Task: estimate the HSE06 ΔSCF on r²SCAN+rVV10 geometries result for partially F-terminated GaN(0001) (three F to every four top Ga atoms) (remark: its lab check passed, but had no case like this; the slab has an unscreened polarization field; its calibration, in a metal, may not carry over).
Answer: Ga 2p3/2 core-electron binding energy (CEBE) in the slab interior at ~6 Å depth, referred to vacuum and anchored to one measured line 1124.23 eV

Q: What does ωB97X-D3(BJ) give for gaseous Cr(acac)2⁺ (quartet, cation of: bis(acetylacetonato)chromium)?
A: The Cr–O distance (center to ligand) is 1.860 Å, the θ_min(O–Cr–O) is 91 degrees and the maximum bond angle θ(O-Cr-O) is 122 degrees.

Task: estimate the r²SCAN+rVV10 result for AlMe3 adsorbed on dried amorphous SiO2, with strained, exposed Si and 1.4 free OH per nm² (coverage 0.69 per nm², intact) (remark: partly dissociated, with a bond stretched by over 18%; one small patch, and a learned potential made the glass; the surface is metastable, as it has a lower form; at best metastable, as a reacted form is lower in r2SCAN+rVV10).
Answer: distortion energy of the surface on adsorption 2.33 eV, adsorbate deformation energy 2.12 eV, ΔE_int of the deformed adsorbate and slab -5.98 eV and non-local dispersion part of the adsorption energy -0.28 eV

Q: What does optB88-vdW//rev-vdW-DF2 give for SiCl3I* -> SiCl2I* + Cl* on RhSi(011) with the MnP structure, Si-terminated, in the b < a < c setting (remark: not checked against measurements)?
A: The energy change of the surface reaction, each species adsorbed on its own is -1.44 eV.